Simulation summary

| Crystal | Space group | Case | Theory | Remark | ΔEf [eV] |
|---|---|---|---|---|---|
| TaNbO5 | Pmm2 | neutral O vacancy (site 2 of 7), 28-atom cell, from the pure elements | DFT-PBE | - | 5.6 |
| Al2As5Ga4N | Pm, No. 6 | neutral vacancy on the As sublattice (site 2 of 5), 24-site supercell, all Δμ = 0 relative to the elemental phases | DFT-r2SCAN | - | 3.2 |
| NbSi4W | C2/m, No. 12 | neutral vacancy on the Si sublattice (next to 2 Nb, 5 Si and 3 W), 36-site supercell, all Δμ = 0 relative to the elemental phases | optB88-vdW | doubtful: it includes the strain energy of another functional's geometry | 2.4 |
| CoNiSi4 | R-3m, No. 166 | neutral Si-on-Ni antisite, 24-site supercell, all Δμ = 0 relative to the elemental phases | RPBE | doubtful: it includes the strain energy of another functional's geometry | 3.2 |
| CNb2S MAX phase | - | neutral vacancy on the S sublattice, 32-site supercell, all Δμ = 0 relative to the elemental phases | SevenNet-0 (machine-learned potential) | - | 1.9 |
| ordered In0.875Al0.125N | P-42m, No. 111 | neutral H interstitial, 32-site supercell, all Δμ = 0 relative to the elemental phases | PET-OMat-S+D3(BJ) (machine-learned potential) | - | 0.5 |
| ordered AlAs0.5Sb0.5 | P-4m2, No. 115 | neutral Sb-on-As antisite, 32-site supercell, all Δμ = 0 relative to the elemental phases | SevenNet-0 (machine-learned potential) | - | 0.6 |
| ordered Hf0.5Zr0.5Se2 | P-3m1, No. 164 | neutral Cu interstitial, 24-site supercell, all Δμ = 0 relative to the elemental phases | DFT-PBE | doubtful: it includes the strain energy of another functional's geometry | 0.5 |
| Hf3ZrO8 | I-42m | neutral H interstitial, 24-atom cell, from the pure elements | DFT-PBE | - | 2.9 |
| Si5C2Ge3 | C2 | neutral Ge-on-Si antisite (site 2 of 3), 30-atom cell, from the pure elements | DFT-PBE | - | 0.1 |
| LiMnPd2 | Fm-3m, No. 225 | neutral vacancy on the Li sublattice, 32-site supercell, all Δμ = 0 relative to the elemental phases | DFT-PBE | doubtful: it includes the strain energy of another functional's geometry | 1.5 |
| Mg14HfSn | Amm2 | neutral O interstitial, 32-atom cell, from the pure elements | DFT-PBE | - | -4.3 |
| CSi7 | C2/m, No. 12 | neutral vacancy on the Si sublattice (site 5 of 7), 32-atom cell, Si-rich growth conditions | revTPSS | doubtful: it includes the strain energy of another functional's geometry | 2.2 |
| Mn2Te3Zn | P-3m1, No. 164 | neutral vacancy on the Zn sublattice, 24-site supercell, all Δμ = 0 relative to the elemental phases | DFT-PBE | doubtful: it includes the strain energy of another functional's geometry | -0.5 |
| PbHfO3 | Pbam | neutral Hf vacancy, 40-atom cell, from the pure elements | vdW-DF-C09 | doubtful: it includes the strain energy of another functional's geometry | 15.4 |
| S2SnTa | P63/mmc, No. 194 | neutral vacancy on the S sublattice, 32-site supercell, all Δμ = 0 relative to the elemental phases | PW91 | doubtful: it includes the strain energy of another functional's geometry | 3.3 |
| Hf2TiWSi8 | C222 | neutral C interstitial, 24-atom cell, from the pure elements | DFT-PBE | - | 2.5 |
| As3Ga6P2Sb | P3m1, No. 156 | neutral As-on-P antisite (site 1 of 2), 36-site supercell, all Δμ = 0 relative to the elemental phases | MACE-MPA-0 (machine-learned potential) | - | 0.0 |
| GeSb2Te4 | R3m | neutral Sb-on-Ge antisite, 28-atom cell, from the pure elements | DFT-PBE | doubtful: it includes the strain energy of another functional's geometry | 0.4 |
| Pb8SSe3Te4 | C2/m, No. 12 | neutral S-on-Se antisite (site 1 of 2), 32-site supercell, all Δμ = 0 relative to the elemental phases | DFT-PBEsol | - | 0.0 |
| Li2NbO6Sb | R-3, No. 148 | neutral vacancy on the Li sublattice, 40-site supercell, all Δμ = 0 relative to the elemental phases | DFT (LDA) | doubtful: it includes the strain energy of another functional's geometry | 5.4 |
| ordered AlP0.75As0.25 | P-4m2, No. 115 | neutral vacancy on the P sublattice (site 2 of 2), 32-atom supercell at +1.5% equibiaxial strain parallel to (001), pure elements as reservoirs | DFT-PBE | doubtful | 4.2 |
| CrMo2N4W | P-3m1, No. 164 | neutral vacancy on the N sublattice (next to 3 Cr and 3 Mo), 32-site supercell, all Δμ = 0 relative to the elemental phases | SevenNet-l3i5 (machine-learned potential) | - | 1.8 |
| Ti5SiN8 | I-4 | neutral Ti vacancy (site 1 of 2), 28-atom cell, from the pure elements | PET-OMat-S (machine-learned potential) | - | 10.5 |
| AgAsS2 | R-3, No. 148 | neutral S-on-As antisite, 24-site supercell, all Δμ = 0 relative to the elemental phases | DFT-PBE | doubtful: it includes the strain energy of another functional's geometry | 1.4 |
| W3MoSe4Te4 | P3m1 | neutral Te vacancy (site 4 of 4), 36-atom cell, from the pure elements | rev-vdW-DF2 | - | 2.4 |
| WMoC | I-4m2 | neutral C vacancy (next to 4 Mo and 2 W), 30-atom cell, from the pure elements | DFT-r2SCAN | - | 0.8 |
| Cl2NbS2 | C2/m, No. 12 | neutral vacancy on the Nb sublattice, 30-site supercell, all Δμ = 0 relative to the elemental phases | PET-OMat-S+D3(BJ) (machine-learned potential) | - | 5.0 |
| Al2Ru | I4/mmm, No. 139 | neutral H interstitial, 27-atom cell, Al-rich growth conditions | DFT-PBEsol | - | 0.8 |
| HfZr4N5 | C2/m | neutral Zr vacancy (site 1 of 2), 30-atom cell, from the pure elements | vdW-DF-cx | doubtful: it includes the strain energy of another functional's geometry | 3.2 |
| ordered Mg0.2Zn0.8O | R3m, No. 160 | neutral vacancy on the O sublattice (site 1 of 5), 30-site supercell, all Δμ = 0 relative to the elemental phases | MACE-MPA-0 (machine-learned potential) | - | 5.9 |
| Al9BaFe2 | P6/mmm, No. 191 | neutral vacancy on the Fe sublattice, 24-site supercell, all Δμ = 0 relative to the elemental phases | DFT-PBEsol | - | 1.6 |